When XA-type Fe2CoSi (j: 0.5, double counting: fixed, bands: r2scan, kelvin: 600) is calculated with r2SCAN+DMFT at 600 K with J = 0.5 eV and a fixed double counting, paramagnetic, with an assumed rate for phonons, the paramagnet's resistivity at 600 K by DMFT is 121 μΩ cm.
When rhombohedral YTi2Fe9 [R-3m] (j: 1.15, double counting: fixed, bands: r2scan, kelvin: 600) is calculated with r2SCAN+DMFT at 600 K with J = 1.15 eV and a fixed double counting, paramagnetic, with an assumed rate for phonons, the paramagnet's resistivity at 600 K by DMFT is 122 μΩ cm and the paramagnet's Seebeck coefficient at 600 K by DMFT is -1 μV/K.
When hexagonal Ti2MnFe3 [P6_3/mmc] (j: 1.2, double counting: fixed, bands: r2scan, kelvin: 600) is calculated with r2SCAN+DMFT at 600 K with J = 1.2 eV and a fixed double counting, paramagnetic, with an assumed rate for phonons, the paramagnet's resistivity at 600 K by DMFT is 134 μΩ cm and the paramagnet's Seebeck coefficient at 600 K by DMFT is -1 μV/K.
When orthorhombic Y2FeCo2 [Immm] (j: 1.1, double counting: fixed, bands: r2scan, kelvin: 600) is calculated with r2SCAN+DMFT at 600 K with J = 1.1 eV and a fixed double counting, paramagnetic, with an assumed rate for phonons, the paramagnet's resistivity at 600 K by DMFT is 117 μΩ cm and the paramagnet's Seebeck coefficient at 600 K by DMFT is 4 μV/K.
When Mn3CoSi [P213] (double counting: fixed, bands: r2scan, kelvin: 600) is calculated with r2SCAN+DMFT at 600 K with a fixed double counting, paramagnetic, with an assumed rate for phonons, the paramagnet's resistivity at 600 K by DMFT is 113 μΩ cm and the paramagnet's Seebeck coefficient at 600 K by DMFT is 0.0 μV/K.
We ran r2SCAN+DMFT at 600 K with J = 0.55 eV and a fixed double counting, paramagnetic, with an assumed rate for phonons on rhombohedral Mn2Co4GaGe [R-3m] (j: 0.55, double counting: fixed, bands: r2scan, kelvin: 600) and found that its paramagnet's resistivity at 600 K by DMFT is 178.7 μΩ cm and its paramagnet's Seebeck coefficient at 600 K by DMFT is -17 μV/K.
We ran r2SCAN+DMFT at 600 K with J = 0.1 eV and a fixed double counting, paramagnetic, with an assumed rate for phonons on hexagonal Fe3GaSi2 [P6/mmm] (j: 0.1, double counting: fixed, bands: r2scan, kelvin: 600) (remark: with mostly assumed scattering) and found that its paramagnet's resistivity at 600 K by DMFT is 40 μΩ cm and its paramagnet's Seebeck coefficient at 600 K by DMFT is -22 μV/K.
When hexagonal HfFeGe [P-62m] (j: 0.4, double counting: fixed, bands: r2scan, kelvin: 600) is calculated with r2SCAN+DMFT at 600 K with J = 0.4 eV and a fixed double counting, paramagnetic, with an assumed rate for phonons (remark: with mostly assumed scattering), the paramagnet's resistivity at 600 K by DMFT is 128 μΩ cm.
We ran r2SCAN+DMFT at 600 K with a fixed double counting, paramagnetic, with an assumed rate for phonons on tetragonal Fe8Si [I4/mmm] and found that its paramagnet's resistivity at 600 K by DMFT is 70 μΩ cm.
When tetragonal Fe5Ga3 [I4/mmm] (j: 0.68, double counting: fixed, bands: r2scan, kelvin: 600) is calculated with r2SCAN+DMFT at 600 K with J = 0.68 eV and a fixed double counting, paramagnetic, with an assumed rate for phonons, the paramagnet's resistivity at 600 K by DMFT is 112 μΩ cm and the paramagnet's Seebeck coefficient at 600 K by DMFT is 13 μV/K.
We ran r2SCAN+DMFT at 600 K with J = 1.5 eV and a fixed double counting, paramagnetic, with an assumed rate for phonons on tetragonal Ta3Mn2 [I4/mmm] (j: 1.5, double counting: fixed, bands: r2scan, kelvin: 600) (remark: with mostly assumed scattering) and found that its paramagnet's resistivity at 600 K by DMFT is 42.5 μΩ cm and its paramagnet's Seebeck coefficient at 600 K by DMFT is 23 μV/K.
We ran r2SCAN+DMFT at 600 K with J = 1.2 eV and a fixed double counting, paramagnetic, with an assumed rate for phonons on tetragonal LiMnN2 [I-42d] (j: 1.2, double counting: fixed, bands: r2scan, kelvin: 600) and found that its paramagnet's resistivity at 600 K by DMFT is 239 μΩ cm.
When La3Os2O10 [C2/m] (double counting: following, bands: pbesol, kelvin: 600) is calculated with PBEsol+DMFT at 600 K, paramagnetic, with an assumed rate for phonons, the paramagnet's resistivity at 600 K by DMFT is 1277 μΩ cm and the paramagnet's Seebeck coefficient at 600 K by DMFT is -42.6 μV/K.
When trigonal Mn2Fe3Al4 [P-3m1] is calculated with r2SCAN+DMFT at 600 K with a fixed double counting, paramagnetic, with an assumed rate for phonons, the paramagnet's resistivity at 600 K by DMFT is 152 μΩ cm and the paramagnet's Seebeck coefficient at 600 K by DMFT is 1 μV/K.
We ran r2SCAN+DMFT at 600 K with a fixed double counting, paramagnetic, with an assumed rate for phonons on hexagonal YMn6Sn4Ge2 [P6/mmm] and found that its paramagnet's resistivity at 600 K by DMFT is 233 μΩ cm and its paramagnet's Seebeck coefficient at 600 K by DMFT is -5 μV/K.
We ran r2SCAN+DMFT at 600 K with J = 0.2 eV and a fixed double counting, paramagnetic, with an assumed rate for phonons on Nd2CoN3 [Immm] (j: 0.2, double counting: fixed, bands: r2scan, kelvin: 600) (remark: with mostly assumed scattering) and found that its paramagnet's resistivity at 600 K by DMFT is 95 μΩ cm and its paramagnet's Seebeck coefficient at 600 K by DMFT is 12.1 μV/K.
We ran r2SCAN+DMFT at 600 K with J = 0.62 eV and a fixed double counting, paramagnetic, with an assumed rate for phonons on tetragonal Mn3Co4Ga [I4/mmm] (j: 0.62, double counting: fixed, bands: r2scan, kelvin: 600) and found that its paramagnet's resistivity at 600 K by DMFT is 135 μΩ cm and its paramagnet's Seebeck coefficient at 600 K by DMFT is -1 μV/K.
When orthorhombic MnOs [Pmma] (j: 1.1, double counting: fixed, bands: r2scan, kelvin: 600) is calculated with r2SCAN+DMFT at 600 K with J = 1.1 eV and a fixed double counting, paramagnetic, with an assumed rate for phonons, the paramagnet's resistivity at 600 K by DMFT is 87 μΩ cm and the paramagnet's Seebeck coefficient at 600 K by DMFT is 1 μV/K.
We ran r2SCAN+DMFT at 600 K with J = 0.7 eV and a fixed double counting, paramagnetic, with an assumed rate for phonons on Co2FeGa [Fm-3m] (j: 0.7, double counting: fixed, bands: r2scan, kelvin: 600) and found that its paramagnet's resistivity at 600 K by DMFT is 183 μΩ cm and its paramagnet's Seebeck coefficient at 600 K by DMFT is -23 μV/K.
When cubic AcVO3 [Pm-3m] (double counting: following, bands: r2scan, kelvin: 600) is calculated with r2SCAN+DMFT at 600 K with no U on the anions, paramagnetic, with an assumed rate for phonons, the paramagnet's resistivity at 600 K by DMFT is 182 μΩ cm.
When Fe3Si [Pm-3m] is calculated with r2SCAN+DMFT at 600 K with a fixed double counting, paramagnetic, with an assumed rate for phonons, the paramagnet's resistivity at 600 K by DMFT is 85 μΩ cm.
When hexagonal MnRu3 [P6_3/mmc] (j: 1.2, double counting: fixed, bands: r2scan, kelvin: 600) is calculated with r2SCAN+DMFT at 600 K with J = 1.2 eV and a fixed double counting, paramagnetic, with an assumed rate for phonons, the paramagnet's resistivity at 600 K by DMFT is 50 μΩ cm and the paramagnet's Seebeck coefficient at 600 K by DMFT is -0.5 μV/K.
When Fe3Al2Ge [P-3m1] (double counting: fixed, bands: r2scan, kelvin: 600) is calculated with r2SCAN+DMFT at 600 K with a fixed double counting, paramagnetic, with an assumed rate for phonons (remark: with mostly assumed scattering), the paramagnet's resistivity at 600 K by DMFT is 39 μΩ cm and the paramagnet's Seebeck coefficient at 600 K by DMFT is -41 μV/K.
We ran PBEsol+DMFT at 600 K with a fixed double counting, paramagnetic, with an assumed rate for phonons on hexagonal Lu2Co12P7 [P-6] (double counting: fixed, bands: pbesol, kelvin: 600) and found that its paramagnet's resistivity at 600 K by DMFT is 207 μΩ cm and its paramagnet's Seebeck coefficient at 600 K by DMFT is -24.6 μV/K.
When rhombohedral NaFe4As2 [R-3m] is calculated with r2SCAN+DMFT at 600 K with a fixed double counting, paramagnetic, with an assumed rate for phonons, the paramagnet's resistivity at 600 K by DMFT is 225 μΩ cm and the paramagnet's Seebeck coefficient at 600 K by DMFT is -7 μV/K.
We ran r2SCAN+DMFT at 600 K with J = 0.6 eV and a fixed double counting, paramagnetic, with an assumed rate for phonons on Mn2As [P4/nmm] (j: 0.6, double counting: fixed, bands: r2scan, kelvin: 600) and found that its paramagnet's resistivity at 600 K by DMFT is 219 μΩ cm and its paramagnet's Seebeck coefficient at 600 K by DMFT is -4 μV/K.
We ran r2SCAN+DMFT at 600 K with J = 0.6 eV and a fixed double counting, paramagnetic, with an assumed rate for phonons on tetragonal MnFe2Co3 [P4/mmm] (j: 0.6, double counting: fixed, bands: r2scan, kelvin: 600) and found that its paramagnet's resistivity at 600 K by DMFT is 61 μΩ cm and its paramagnet's Seebeck coefficient at 600 K by DMFT is -6.4 μV/K.
We ran r2SCAN+DMFT at 600 K with a fixed double counting, paramagnetic, with an assumed rate for phonons on CuAl2-type FeSn2 (double counting: fixed, kelvin: 600) and found that its paramagnet's resistivity at 600 K by DMFT is 137 μΩ cm.
We ran r2SCAN+DMFT at 600 K with a fixed double counting, paramagnetic, with an assumed rate for phonons on Mn4Fe2Ga3 [I4/mmm] (double counting: fixed, bands: r2scan, kelvin: 600) and found that its paramagnet's resistivity at 600 K by DMFT is 163 μΩ cm and its paramagnet's Seebeck coefficient at 600 K by DMFT is -5 μV/K.
When Mn5Ga2Si [Cmcm] (double counting: fixed, bands: r2scan, kelvin: 600) is calculated with r2SCAN+DMFT at 600 K with a fixed double counting, paramagnetic, with an assumed rate for phonons, the paramagnet's resistivity at 600 K by DMFT is 200 μΩ cm and the paramagnet's Seebeck coefficient at 600 K by DMFT is -7 μV/K.